Q: What does LDA give for rhombohedral HfCoNiSi3 (space group R3m, rhombohedral) (+1% biaxial strain in (0001), no Poisson relaxation)?
A: The calculated energy gap is 0.00 eV.